CsI$_{2}$F in P4/mmm by G0W0 from r²SCAN (with r²SCAN's spin-orbit coupling added) → calculated lowest direct G₀W₀ quasiparticle gap including SOC 3.09 eV, calculated ΔE$_{g}$ (direct minus fundamental, SOC-corrected G0W0) 0.00 eV
KLiTe in P4/nmm by G0W0 from r²SCAN (with r²SCAN's spin-orbit coupling added) → calculated lowest direct G₀W₀ quasiparticle gap including SOC 4.04 eV, calculated ΔE$_{g}$ (direct minus fundamental, SOC-corrected G0W0) 0.00 eV
NaScGe2O6 pyroxene by G0W0 from r²SCAN (with r²SCAN's spin-orbit coupling added) → calculated lowest direct G₀W₀ quasiparticle gap including SOC 6.72 eV, calculated ΔE$_{g}$ (direct minus fundamental, SOC-corrected G0W0) 0.04 eV
ilmenite-type ZnTiO3 in R-3 by G0W0 from r²SCAN (with r²SCAN's spin-orbit coupling added) → calculated lowest direct G₀W₀ quasiparticle gap including SOC 5.18 eV, calculated ΔE$_{g}$ (direct minus fundamental, SOC-corrected G0W0) 0.02 eV
RbAlP in C2/m by G0W0 from r²SCAN (with r²SCAN's spin-orbit coupling added) → calculated lowest direct G₀W₀ quasiparticle gap including SOC 1.97 eV, calculated ΔE$_{g}$ (direct minus fundamental, SOC-corrected G0W0) 0.47 eV
ZnBeGe2N4 in Pc by G0W0 from r²SCAN (with r²SCAN's spin-orbit coupling added) → calculated lowest direct G₀W₀ quasiparticle gap including SOC 4.31 eV, calculated ΔE$_{g}$ (direct minus fundamental, SOC-corrected G0W0) 0.00 eV
ZnGaON in Pmc2$_{1}$ by G0W0 from r²SCAN (with r²SCAN's spin-orbit coupling added) → calculated lowest direct G₀W₀ quasiparticle gap including SOC 2.15 eV, calculated ΔE$_{g}$ (direct minus fundamental, SOC-corrected G0W0) 0.04 eV
MgZn$_{2}$S$_{3}$ in Imm2 by G0W0 from r²SCAN (with r²SCAN's spin-orbit coupling added) → calculated lowest direct G₀W₀ quasiparticle gap including SOC 4.25 eV, calculated ΔE$_{g}$ (direct minus fundamental, SOC-corrected G0W0) 0.00 eV
GaAl$_{2}$N$_{3}$ in Cm by G0W0 from r²SCAN (with r²SCAN's spin-orbit coupling added) → calculated lowest direct G₀W₀ quasiparticle gap including SOC 5.26 eV, calculated ΔE$_{g}$ (direct minus fundamental, SOC-corrected G0W0) 0.00 eV
YWN$_{3}$ in C2/c by G0W0 from r²SCAN (with r²SCAN's spin-orbit coupling added) → calculated lowest direct G₀W₀ quasiparticle gap including SOC 3.61 eV, calculated ΔE$_{g}$ (direct minus fundamental, SOC-corrected G0W0) 0.15 eV
RuMo$_{2}$Se$_{4}$ in P$\bar{1}$ by G0W0 from r²SCAN (with r²SCAN's spin-orbit coupling added) → calculated lowest direct G₀W₀ quasiparticle gap including SOC 0.98 eV, calculated ΔE$_{g}$ (direct minus fundamental, SOC-corrected G0W0) 0.00 eV
Mg$_{2}$PN$_{3}$ in Cmc2$_{1}$ by G0W0 from r²SCAN → calculated lowest direct G₀W₀ quasiparticle gap including SOC 6.60 eV, calculated ΔE$_{g}$ (direct minus fundamental, SOC-corrected G0W0) 0.77 eV
Ag$_{2}$SiO$_{3}$ (silver metasilicate) in P2$_{1}$2$_{1}$2$_{1}$ by G0W0 from r²SCAN (with r²SCAN's spin-orbit coupling added) → calculated lowest direct G₀W₀ quasiparticle gap including SOC 2.48 eV, calculated ΔE$_{g}$ (direct minus fundamental, SOC-corrected G0W0) 0.00 eV
ordered Hg$_{0.4}$Cd$_{0.4}$Zn$_{0.2}$Te in I$\bar{4}$m2 by G0W0 from r²SCAN (with r²SCAN's spin-orbit coupling added) → calculated lowest direct G₀W₀ quasiparticle gap including SOC 0.65 eV, calculated ΔE$_{g}$ (direct minus fundamental, SOC-corrected G0W0) 0.00 eV
Mg5TeSe4 in I-4m2 by G0W0 from r²SCAN (with r²SCAN's spin-orbit coupling added) → calculated lowest direct G₀W₀ quasiparticle gap including SOC 3.66 eV, calculated ΔE$_{g}$ (direct minus fundamental, SOC-corrected G0W0) 0.00 eV
Zn$_{4}$Ta$_{2}$O$_{9}$ in P$\bar{3}$c1 by G0W0 from r²SCAN (with r²SCAN's spin-orbit coupling added) → calculated lowest direct G₀W₀ quasiparticle gap including SOC 5.29 eV, calculated ΔE$_{g}$ (direct minus fundamental, SOC-corrected G0W0) 0.10 eV
NaInTe2 in I4/mcm by G0W0 from r²SCAN (with r²SCAN's spin-orbit coupling added) → calculated lowest direct G₀W₀ quasiparticle gap including SOC 1.92 eV, calculated ΔE$_{g}$ (direct minus fundamental, SOC-corrected G0W0) 0.26 eV
triclinic strontium pyrovanadate by G0W0 from r²SCAN (with r²SCAN's spin-orbit coupling added) → calculated lowest direct G₀W₀ quasiparticle gap including SOC 6.04 eV, calculated ΔE$_{g}$ (direct minus fundamental, SOC-corrected G0W0) 0.04 eV
LiTaTeO6 in R3 by G0W0 from r²SCAN (with r²SCAN's spin-orbit coupling added) → calculated lowest direct G₀W₀ quasiparticle gap including SOC 5.13 eV, calculated ΔE$_{g}$ (direct minus fundamental, SOC-corrected G0W0) 0.29 eV
Mg2CdTeSe2 in Cmc21 by G0W0 from r²SCAN (with r²SCAN's spin-orbit coupling added) → calculated lowest direct G₀W₀ quasiparticle gap including SOC 3.28 eV, calculated ΔE$_{g}$ (direct minus fundamental, SOC-corrected G0W0) 0.00 eV
KCaBi in P4/nmm by G0W0 from r²SCAN (with r²SCAN's spin-orbit coupling added) → calculated lowest direct G₀W₀ quasiparticle gap including SOC 1.52 eV, calculated ΔE$_{g}$ (direct minus fundamental, SOC-corrected G0W0) 0.00 eV
BaMgF$_{4}$ (barium magnesium fluoride) in Cmc2$_{1}$ by G0W0 from r²SCAN (with r²SCAN's spin-orbit coupling added) → calculated lowest direct G₀W₀ quasiparticle gap including SOC 11.55 eV, calculated ΔE$_{g}$ (direct minus fundamental, SOC-corrected G0W0) 0.00 eV
TlScSe$_{2}$ in R$\bar{3}$m by G0W0 from r²SCAN (with r²SCAN's spin-orbit coupling added) → calculated lowest direct G₀W₀ quasiparticle gap including SOC 2.32 eV, calculated ΔE$_{g}$ (direct minus fundamental, SOC-corrected G0W0) 1.04 eV
α-lead monoxide in P4/nmm by G0W0 from r²SCAN (with r²SCAN's spin-orbit coupling added) → calculated lowest direct G₀W₀ quasiparticle gap including SOC 3.34 eV, calculated ΔE$_{g}$ (direct minus fundamental, SOC-corrected G0W0) 1.16 eV
BiRhS in P2$_{1}$3 by G0W0 from r²SCAN (with r²SCAN's spin-orbit coupling added) → calculated lowest direct G₀W₀ quasiparticle gap including SOC 1.10 eV, calculated ΔE$_{g}$ (direct minus fundamental, SOC-corrected G0W0) 0.30 eV
Bi$_{2}$OTe$_{2}$ in P4/nmm by G0W0 from r²SCAN (with r²SCAN's spin-orbit coupling added) → calculated lowest direct G₀W₀ quasiparticle gap including SOC 0.68 eV, calculated ΔE$_{g}$ (direct minus fundamental, SOC-corrected G0W0) 0.16 eV
ordered ZnTe$_{0.25}$Se$_{0.5}$S$_{0.25}$ in I$\bar{4}$2m by G0W0 from r²SCAN (with r²SCAN's spin-orbit coupling added) → calculated lowest direct G₀W₀ quasiparticle gap including SOC 2.52 eV, calculated ΔE$_{g}$ (direct minus fundamental, SOC-corrected G0W0) 0.00 eV
monoclinic Ga2S3 in Cc by G0W0 from r²SCAN (with r²SCAN's spin-orbit coupling added) → calculated lowest direct G₀W₀ quasiparticle gap including SOC 3.38 eV, calculated ΔE$_{g}$ (direct minus fundamental, SOC-corrected G0W0) 0.00 eV
Zr$_{7}$O$_{11}$N$_{2}$ in P1 by G0W0 from r²SCAN (with r²SCAN's spin-orbit coupling added) → calculated lowest direct G₀W₀ quasiparticle gap including SOC 4.90 eV, calculated ΔE$_{g}$ (direct minus fundamental, SOC-corrected G0W0) 0.04 eV
Rb3NaTe2 in Ibam by G0W0 from r²SCAN (with r²SCAN's spin-orbit coupling added) → calculated lowest direct G₀W₀ quasiparticle gap including SOC 3.37 eV, calculated ΔE$_{g}$ (direct minus fundamental, SOC-corrected G0W0) 0.03 eV
ZnSb2O4 in P42/mbc by G0W0 from r²SCAN (with r²SCAN's spin-orbit coupling added) → calculated lowest direct G₀W₀ quasiparticle gap including SOC 4.34 eV, calculated ΔE$_{g}$ (direct minus fundamental, SOC-corrected G0W0) 0.00 eV
ordered Mg$_{0.5}$Hg$_{0.25}$Cd$_{0.25}$S in I$\bar{4}$2m by G0W0 from r²SCAN (with r²SCAN's spin-orbit coupling added) → calculated lowest direct G₀W₀ quasiparticle gap including SOC 3.06 eV, calculated ΔE$_{g}$ (direct minus fundamental, SOC-corrected G0W0) 0.00 eV